Formula, Symmetry, Theory, Result
CdNdPO, #166, r2SCAN, shortest Nd–O distance 2.32 angstrom; shortest Cd–P distance 2.55 angstrom
Al₂Cu₄TiSc, #123, r2SCAN, shortest Cu–Al distance 2.58 angstrom; shortest Ti–Cu distance 2.58 angstrom; shortest Sc–Cu distance 2.67 angstrom
YCoOs, Imma, r2SCAN, Os–Os nearest-neighbor distance 2.57 angstrom; shortest Co–Os distance 2.61 angstrom; shortest Y–Os distance 3.01 angstrom
TaPdNiTe₃, #11, r2SCAN+rVV10, Ni–Ni nearest-neighbor distance 2.50 angstrom; shortest Ni–Te distance 2.53 angstrom; shortest Ni–Ta distance 2.63 angstrom; shortest Pd–Te distance 2.64 angstrom
InGaSn5, P4/mmm, r2SCAN, shortest Ga–Sn distance 2.96 angstrom; shortest In–Sn distance 3.33 angstrom
ThCs₂Br₄F₂, #12, r2SCAN+rVV10, shortest Th–F distance 2.14 angstrom; shortest Th–Br distance 2.89 angstrom; shortest Cs–F distance 3.02 angstrom
AlIrCa, #57, r2SCAN, shortest Ir–Al distance 2.46 angstrom; shortest Ca–Ir distance 2.99 angstrom
IrRu₃Hf₄, #139, r2SCAN, shortest Hf–Ru distance 2.80 angstrom; shortest Hf–Ir distance 2.81 angstrom
Cd₂Rb₃F₇, #139, r2SCAN, shortest Cd–F distance 2.20 angstrom; shortest Rb–F distance 2.73 angstrom
NbLiCs₂Te₄, #70, r2SCAN+rVV10, shortest Nb–Te distance 2.62 angstrom; shortest Li–Te distance 2.74 angstrom; shortest Cs–Te distance 3.87 angstrom
Os₂FeK₃O₉, #164, r2SCAN+U, shortest Os–O distance 1.87 angstrom; shortest Fe–O distance 2.03 angstrom; shortest K–O distance 2.74 angstrom
Co₃U₂Ge, #194, r2SCAN, shortest Co–Ge distance 2.42 angstrom; U–U nearest-neighbor distance 2.61 angstrom
UInCuSe₃, #63, r2SCAN+rVV10, shortest Cu–Se distance 2.42 angstrom; shortest U–Se distance 2.83 angstrom; shortest In–Se distance 3.27 angstrom
PaCsCl₅, #15, r2SCAN+rVV10, shortest Pa–Cl distance 2.58 angstrom; shortest Cs–Cl distance 3.49 angstrom
GaZn₂Ir₃, #65, r2SCAN, shortest Ir–Ga distance 2.57 angstrom; shortest Ir–Zn distance 2.60 angstrom
AgScGe, #62, r2SCAN, shortest Ag–Ge distance 2.60 angstrom; shortest Sc–Ge distance 2.79 angstrom
C₁₅H₁₆INORu, #2, r2SCAN+rVV10, shortest H–C distance 1.08 angstrom; shortest C–O distance 1.16 angstrom; shortest N–C distance 1.35 angstrom; C–C nearest-neighbor distance 1.38 angstrom; shortest Ru–C distance 1.84 angstrom; shortest Ru–I distance 2.74 angstrom
FrAg3S2, P-3m1, r2SCAN+rVV10, shortest Ag–S distance 2.38 angstrom; shortest Fr–S distance 3.67 angstrom
Y2Cr4Ga3C3, C2/c, r2SCAN, shortest Cr–C distance 1.99 angstrom; shortest Y–C distance 2.40 angstrom; Ga–Ga nearest-neighbor distance 2.67 angstrom
Gd₄N₂Se₂S, #12, r2SCAN, shortest Gd–N distance 2.16 angstrom; shortest Gd–S distance 2.85 angstrom; shortest Gd–Se distance 2.87 angstrom
Mg₆YLa₅, #65, r2SCAN, shortest Y–Mg distance 3.34 angstrom; shortest La–Mg distance 3.38 angstrom
C₁₄H₁₇N₃O₄S, #2, r2SCAN+rVV10, shortest H–O distance 0.98 angstrom; shortest H–N distance 1.02 angstrom; shortest C–H distance 1.08 angstrom; shortest C–O distance 1.22 angstrom; shortest C–N distance 1.29 angstrom; C–C nearest-neighbor distance 1.37 angstrom
Na2Ti2Sb2O, I4/mmm, r2SCAN, shortest Ti–O distance 2.08 angstrom; shortest Ti–Sb distance 2.89 angstrom; shortest Na–O distance 2.99 angstrom
FeVTe4, Pmn21, r2SCAN+rVV10, shortest Fe–Te distance 2.56 angstrom; shortest V–Te distance 2.62 angstrom
Ga₅Pt₂Mg₅, #12, r2SCAN, Ga–Ga nearest-neighbor distance 2.50 angstrom; shortest Pt–Ga distance 2.51 angstrom; shortest Mg–Pt distance 2.73 angstrom
InPt₂Pu₂, #127, r2SCAN, Pt–Pt nearest-neighbor distance 2.84 angstrom; shortest Pu–Pt distance 2.87 angstrom; shortest Pt–In distance 3.03 angstrom
V₂K₅S₆, #15, r2SCAN+rVV10, shortest V–S distance 2.19 angstrom; shortest K–S distance 3.06 angstrom
Y₃Sr₂Te₆, #12, r2SCAN+rVV10, shortest Y–Te distance 3.08 angstrom; shortest Sr–Te distance 3.26 angstrom
Mn₄AgO₈, #12, r2SCAN+U, shortest Mn–O distance 1.89 angstrom; shortest Ag–O distance 2.40 angstrom
Rb2Sn(IO3)6, R-3, r2SCAN, shortest I–O distance 1.80 angstrom; shortest Sn–O distance 2.05 angstrom; shortest Rb–O distance 2.97 angstrom
Zr₂Yb₂O₅Se₂, #139, r2SCAN, shortest Zr–O distance 1.96 angstrom; shortest Yb–O distance 2.46 angstrom; shortest Yb–Se distance 2.99 angstrom
GaSeI, Pca21, r2SCAN+rVV10, shortest Ga–Se distance 2.43 angstrom; shortest Ga–I distance 2.50 angstrom